## I-42d magnesium germanium arsenide (100) covered by P4/nmm lanthanum fluorosulfide (001)
r²SCAN+rVV10 results
work of separation: 0.867 J m-2
shortest film–substrate distance: 2.43 Å
interface dipole (ID): 0.170 eV

## F-43m gallium phosphide (110)/Pm-3m thallium chloride (110)
r²SCAN+rVV10 with HSE06 band edges results
ΔEv (film relative to the substrate): 1.48 eV
ΔEc (film relative to the substrate): 1.42 eV

## P-4m2 AlGaAs2(100) [zincblende (110)] covered by P63/mmc Nb4AlC3(0001)
r²SCAN+rVV10 results
remark: this method failed a lab check: work of separation
work of separation: 2.84 J m-2

## F-43m silicon carbide (110)/Fm-3m potassium selenide (110)
r²SCAN+rVV10 with HSE06 band edges results
ΔEv (film relative to the substrate): 0.325 eV
ΔEc (film relative to the substrate): -0.412 eV